DFT results

tetragonal Ba2MgAu4Si3 (space group P-4m2), As-on-Si substitution (As(Si)) (4-fold site), 1/12 substitution; HSE06 (remark: doubtful: it includes the strain energy of another functional's geometry); substitution energy E_sub -0.7 eV
NaCdAs (space group F-43m); GGA-PBEsol; unit-cell edge length a 6.508 angstrom; ρ 5.068 g/cm3; mean NN distance 2.818 angstrom; As–neighbour distance averaged over the 8 closest atoms 2.818 angstrom
Cu3Au-type TiIr3, Nb-on-Ti substitution (Nb(Ti)), 1/8 substitution; GGA-PBEsol; unit-cell edge length a 3.840 angstrom; mean distance between the dopant and its 12 nearest neighbours 2.726 angstrom; ΔV/V (per-atom volumes) 0.499 %
BaMgPt2Al (space group I-4m2), (100) surface, 8.6 Å film; rVV10 (remark: doubtful); electronic density of states near the Fermi level (within about 0.2 eV) 0.478 states/eV per atom
hexagonal PdAg3 (space group P63/mmc), neutral Pd on the Ag site (Pd(Ag)), supercell of 24 atoms; HSE06 (remark: doubtful); electronic density of states near the Fermi level (within about 0.4 eV) 0.247 states/eV per atom
hexagonal magnesium boron nitride (Mg3BN3) (space group P63/m), (0001) surface plane, 6.7-Å-thick slab; WC (remark: doubtful: it includes the strain energy of another functional's geometry); surface energy per unit area 0.7 J m⁻²
AgGaSTe (space group I212121); PET-OMAD-S (machine-learned potential); ΔE_f -0.3 eV per atom
tetragonal Cs2Sr2AsSb (space group P4mm), neutral Sr on the Cs site (Sr(Cs)) (14-fold site), 24-atom supercell, referenced to the pure elements; AM05 (remark: doubtful: it includes the strain energy of another functional's geometry); formation energy E_f 1.1 eV